Formula	Case	Functional	Remark	C_Q(¹⁷O) [MHz]
a-InGaZnO₄ model prepared by cooling at 3 K/ps	O atom (bonded to 2 In and 1 Zn; 3.73 Å from the defect) at interstitial H (charge -1; as a hydroxyl; nearest metals Zn at 2.3 Å, Zn at 2.6 Å, Zn at 2.6 Å, In at 2.7 Å and Zn at 2.9 Å)	HSE06 on r²SCAN geometries	such values missed their lab check; a learned potential made the glass; metals trap two of the electrons, and in HSE06 such forms are almost never as stable as charge +1; includes a lasting rearrangement of the glass	5.00